Simulation summary

crystal, symmetry, case, functional, remark, result
CoSi2, #225, "isolated 0.75 nm thick (110) slab, 4 atomic layers, with 5 O atoms/nm² adsorbed in an ordered layer on the top face, 300 K, current along [1-10]", r2SCAN meta-GGA, not checked against measurements, ballistic conductance per unit width G/W 6.10 G₀/nm; ballistic Landauer conductance per cross-sectional area G/A 0.629 ×10¹⁵ S/m²; Sharvin conductance per unit area relative to the bulk value 0.787; conductivity normalised by its bulk value at the same constant τ 0.532; ballistic conductance normalised by that of the bare film for the same transport direction 0.840
Co, Fm-3m, "free-standing 0.4 nm thick (111) film, 2 atomic layers, 300 K, current along [1-21]", RPBE on rescaled PBEsol geometries, not checked against measurements, ballistic conductance per unit width at E − EF = -0.2 eV 6.40 G₀/nm; ballistic conductance per unit width at E − EF = -0.1 eV 6.75 G₀/nm; ballistic conductance per unit width at E − EF = +0.1 eV 6.05 G₀/nm; ballistic conductance per unit width at E − EF = +0.2 eV 5.79 G₀/nm
WC, #187, "isolated 0.43 nm thick (0001) slab, 3 atomic layers, both faces W-terminated, 300 K, current along [1-100]", RPBE on rescaled r2SCAN geometries, not checked against measurements; very sensitive to the Fermi level, ballistic conductance per unit width at E − EF = -0.2 eV 2.97 G₀/nm; ballistic conductance per unit width at E − EF = -0.1 eV 2.86 G₀/nm; ballistic conductance per unit width at E − EF = +0.1 eV 4.45 G₀/nm; ballistic conductance per unit width at E − EF = +0.2 eV 6.09 G₀/nm
TiSi2, #70, "isolated 0.87 nm thick (111) slab, with a the shortest axis and c the longest, 14 atomic layers, both faces Si-terminated and cut 0.28 Å above the next Si layer, 300 K, current along [1-10]", RPBE on rescaled r2SCAN geometries, not checked against measurements; partly reconstructed from the ideal cut, ballistic conductance per unit width at E − EF = -0.2 eV 5.55 G₀/nm; ballistic conductance per unit width at E − EF = -0.1 eV 4.99 G₀/nm; ballistic conductance per unit width at E − EF = +0.1 eV 4.52 G₀/nm; ballistic conductance per unit width at E − EF = +0.2 eV 3.77 G₀/nm
Pt, #225, "isolated 2.26 nm thick (111) slab, 10 atomic layers, 300 K, current along [10-1]", DFT (PBEsol), not checked against measurements, ballistic conductance per unit width G/W 55.2 G₀/nm; ballistic Landauer conductance per cross-sectional area G/A 1.89 ×10¹⁵ S/m²; Sharvin conductance per unit area relative to the bulk value 0.884; conductivity normalised by its bulk value at the same constant τ 0.697
CoSi, P213, "free-standing 0.44 nm thick (100) film, 8 atomic layers, both faces Co/Si-terminated and cut 1.32 Å above the next Co/Si layer, 300 K, current along the less conductive in-plane <100> axis", r2SCAN meta-GGA, "not checked against measurements; magnetic here, unlike the bulk, perhaps spuriously; functionals differ widely on its moments", ballistic conductance per unit width at E − EF = -0.2 eV 1.33 G₀/nm; ballistic conductance per unit width at E − EF = -0.1 eV 1.20 G₀/nm; ballistic conductance per unit width at E − EF = +0.1 eV 1.08 G₀/nm; ballistic conductance per unit width at E − EF = +0.2 eV 1.76 G₀/nm
Al3Sc, #221, "isolated 0.72 nm thick (110) slab, 5 atomic layers, both faces Al-terminated, with 4.2 F atoms/nm² adsorbed in an ordered layer on the top face, 300 K, current along [1-10]", RPBE on rescaled r2SCAN geometries, not checked against measurements, ballistic conductance per unit width G/W 4.95 G₀/nm; ballistic Landauer conductance per cross-sectional area G/A 0.525 ×10¹⁵ S/m²; Sharvin conductance per unit area relative to the bulk value 0.934; conductivity normalised by its bulk value at the same constant τ 0.592; ballistic conductance normalised by that of the bare film for the same transport direction 0.798
RhAl, Pm-3m, "free-standing 0.63 nm thick (110) film, 3 atomic layers, 300 K, current along [1-10]", r2SCAN meta-GGA, not checked against measurements, ballistic conductance per unit width G/W 5.29 G₀/nm; ballistic Landauer conductance per cross-sectional area G/A 0.649 ×10¹⁵ S/m²; Sharvin conductance per unit area relative to the bulk value 1.58; conductivity normalised by its bulk value at the same constant τ 1.18
Ta, #229, "isolated 0.7 nm thick (110) slab, 3 atomic layers, 300 K, current along [1-1-1]", r2SCAN meta-GGA, not checked against measurements, ballistic conductance per unit width G/W 13.0 G₀/nm; ballistic Landauer conductance per cross-sectional area G/A 1.43 ×10¹⁵ S/m²; Sharvin conductance per unit area relative to the bulk value 0.839; conductivity normalised by its bulk value at the same constant τ 0.735
Ir, Fm-3m, "free-standing 0.19 nm thick (100) film, 1 atomic layer, 300 K, current along [011]", PBEsol on rescaled r2SCAN geometries, not checked against measurements; the relaxation wasn't fully converged; functionals differ widely on its moments, ballistic conductance per unit width at E − EF = -0.2 eV 11.1 G₀/nm; ballistic conductance per unit width at E − EF = -0.1 eV 11.4 G₀/nm; ballistic conductance per unit width at E − EF = +0.1 eV 10.7 G₀/nm; ballistic conductance per unit width at E − EF = +0.2 eV 10.5 G₀/nm
WSi2, I4/mmm, "free-standing 1.78 nm thick (101) film, 18 atomic layers, both faces Si-terminated and cut 0.99 Å above the next W layer, 300 K, current along [010]", r2SCAN meta-GGA, not checked against measurements, ballistic conductance per unit width at E − EF = -0.2 eV 11.2 G₀/nm; ballistic conductance per unit width at E − EF = -0.1 eV 10.1 G₀/nm; ballistic conductance per unit width at E − EF = +0.1 eV 6.75 G₀/nm; ballistic conductance per unit width at E − EF = +0.2 eV 5.81 G₀/nm
Cu, #225, "isolated 1.24 nm thick (111) slab, 6 atomic layers, with 9 N atoms/nm² adsorbed in an ordered layer on the top face, 300 K, current along [1-21]", PBEsol on rescaled r2SCAN geometries, not checked against measurements, ballistic conductance per unit width G/W 14.0 G₀/nm; ballistic Landauer conductance per cross-sectional area G/A 0.880 ×10¹⁵ S/m²; Sharvin conductance per unit area relative to the bulk value 0.774; conductivity normalised by its bulk value at the same constant τ 0.487; ballistic conductance normalised by that of the bare film for the same transport direction 0.774
NbAs, #109, "isolated 1.77 nm thick (001) slab, 12 atomic layers, unlike faces with the top one Nb-terminated, with 8.3 F atoms/nm² adsorbed in an ordered layer on the top face, 300 K, current along the more conductive in-plane <100> axis", RPBE on rescaled r2SCAN geometries, not checked against measurements, ballistic conductance per unit width at E − EF = -0.2 eV 10.7 G₀/nm; ballistic conductance per unit width at E − EF = -0.1 eV 9.80 G₀/nm; ballistic conductance per unit width at E − EF = +0.1 eV 5.53 G₀/nm; ballistic conductance per unit width at E − EF = +0.2 eV 4.51 G₀/nm
Os, #194, "isolated 4.97 nm thick (0001) slab, 23 atomic layers, 300 K, current along [11-20]", PBEsol + non-self-consistent spin-orbit coupling on rescaled r2SCAN geometries, not checked against measurements, ballistic conductance per unit width G/W 74.5 G₀/nm; ballistic Landauer conductance per cross-sectional area G/A 1.17 ×10¹⁵ S/m²; Sharvin conductance per unit area relative to the bulk value 1.03; conductivity normalised by its bulk value at the same constant τ 0.971
Al3Ti, #139, "isolated 0.46 nm thick (112) slab, D022 structure, 2 atomic layers, 300 K, current along [1-10]", RPBE on rescaled r2SCAN geometries, not checked against measurements; functionals differ widely on its moments, ballistic conductance per unit width at E − EF = -0.2 eV 4.13 G₀/nm; ballistic conductance per unit width at E − EF = -0.1 eV 2.61 G₀/nm; ballistic conductance per unit width at E − EF = +0.1 eV 2.39 G₀/nm; ballistic conductance per unit width at E − EF = +0.2 eV 2.40 G₀/nm
NiSi, #62, "isolated 0.84 nm thick (001) slab, 12 atomic layers, both faces Si-terminated and cut 0.59 Å above the next Ni layer, with 5.9 O atoms/nm² adsorbed in an ordered layer on the top face, 300 K, current along [010]", RPBE on rescaled r2SCAN geometries, not checked against measurements, ballistic conductance per unit width at E − EF = -0.2 eV 4.39 G₀/nm; ballistic conductance per unit width at E − EF = -0.1 eV 5.01 G₀/nm; ballistic conductance per unit width at E − EF = +0.1 eV 6.07 G₀/nm; ballistic conductance per unit width at E − EF = +0.2 eV 6.12 G₀/nm
CoAl, #221, "isolated 0.2 nm thick (110) slab, 1 atomic layer, 300 K, current along [001]", RPBE on rescaled PBEsol geometries, not checked against measurements, ballistic conductance per unit width at E − EF = -0.2 eV 3.27 G₀/nm; ballistic conductance per unit width at E − EF = -0.1 eV 2.58 G₀/nm; ballistic conductance per unit width at E − EF = +0.1 eV 2.43 G₀/nm; ballistic conductance per unit width at E − EF = +0.2 eV 2.72 G₀/nm
Mo, Im-3m, "free-standing 0.63 nm thick (100) film, 4 atomic layers, 300 K, current along [011]", RPBE on rescaled r2SCAN geometries, not checked against measurements; functionals differ widely on its moments, ballistic conductance per unit width G/W 9.82 G₀/nm; ballistic Landauer conductance per cross-sectional area G/A 1.20 ×10¹⁵ S/m²; Sharvin conductance per unit area relative to the bulk value 1.03; conductivity normalised by its bulk value at the same constant τ 0.524
Rh, #225, "isolated 1.1 nm thick (111) slab, 5 atomic layers, with 8 Cl atoms/nm² adsorbed in an ordered layer on the top face, 300 K, current along [1-21]", RPBE on rescaled r2SCAN geometries, not checked against measurements; the adsorbed atoms are so close that they probably repel and overlap, ballistic conductance per unit width at E − EF = -0.2 eV 23.6 G₀/nm; ballistic conductance per unit width at E − EF = -0.1 eV 22.2 G₀/nm; ballistic conductance per unit width at E − EF = +0.1 eV 21.2 G₀/nm; ballistic conductance per unit width at E − EF = +0.2 eV 21.6 G₀/nm
W, #229, "isolated 1.35 nm thick (110) slab, 6 atomic layers, 300 K, current along [001]", PBEsol + non-self-consistent spin-orbit coupling on rescaled r2SCAN geometries, not checked against measurements, ballistic conductance per unit width G/W 19.1 G₀/nm; ballistic Landauer conductance per cross-sectional area G/A 1.11 ×10¹⁵ S/m²; Sharvin conductance per unit area relative to the bulk value 1.24; conductivity normalised by its bulk value at the same constant τ 1.07
Al, Fm-3m, "free-standing 1.13 nm thick (110) film, 8 atomic layers, 300 K, current along [1-10]", PBEsol on rescaled r2SCAN geometries, not checked against measurements, ballistic conductance per unit width at E − EF = -0.2 eV 20.7 G₀/nm; ballistic conductance per unit width at E − EF = -0.1 eV 20.9 G₀/nm; ballistic conductance per unit width at E − EF = +0.1 eV 20.2 G₀/nm; ballistic conductance per unit width at E − EF = +0.2 eV 19.5 G₀/nm
IrAl, #221, "isolated 1.91 nm thick (110) slab, 9 atomic layers, 300 K, current along [001]", PBEsol on rescaled r2SCAN geometries, not checked against measurements, ballistic conductance per unit width G/W 12.0 G₀/nm; ballistic Landauer conductance per cross-sectional area G/A 0.489 ×10¹⁵ S/m²; Sharvin conductance per unit area relative to the bulk value 1.43; conductivity normalised by its bulk value at the same constant τ 1.21
TiN, #225, "isolated 3.06 nm thick (111) slab, 25 atomic layers, both faces Ti-terminated, 300 K, current along [1-21]", PBEsol on rescaled r2SCAN geometries, not checked against measurements, ballistic conductance per unit width at E − EF = -0.2 eV 26.7 G₀/nm; ballistic conductance per unit width at E − EF = -0.1 eV 26.9 G₀/nm; ballistic conductance per unit width at E − EF = +0.1 eV 29.3 G₀/nm; ballistic conductance per unit width at E − EF = +0.2 eV 31.0 G₀/nm
Ru, #194, "isolated 1.17 nm thick (10-10) slab, 10 atomic layers, both faces Ru-terminated and cut 0.78 Å above the next layer, with 8.7 O atoms/nm² adsorbed in an ordered layer on the top face, 300 K, current along [0001]", PBEsol on rescaled r2SCAN geometries, not checked against measurements; functionals differ widely on its moments, ballistic conductance per unit width G/W 12.6 G₀/nm; ballistic Landauer conductance per cross-sectional area G/A 0.838 ×10¹⁵ S/m²; Sharvin conductance per unit area relative to the bulk value 0.495; conductivity normalised by its bulk value at the same constant τ 0.246; ratio of majority-spin to total ballistic conductance 52 %; ballistic conductance normalised by that of the bare film for the same transport direction 0.733